Calculated properties

Compound, Symmetry, Method, Remark, Calculated VBM–CBM gap [eV]
orthorhombic CsTmZnSe3, No. 63, HSE06 hybrid DFT, 4f levels left out, 3.07
monoclinic KAuI3, No. 14, r²SCAN+rVV10, -, 0.54
monoclinic Sr2(O2)F2, No. 12, an optimally tuned hybrid with spin-orbit coupling, -, 7.37
SrCo2V2O8, I41cd, r²SCAN+U, -, 2.82
tetragonal AgAu8, No. 139, r2SCAN meta-GGA, -, 0.00
In7AlP8, F-43m, HSE06 hybrid DFT, -, 1.70
ZnIn2GeN4, Pc, HSE06 hybrid DFT, -, 1.65
tetragonal Hg2Cd2ZnTe5, No. 119, HSE06 hybrid DFT, -, 0.88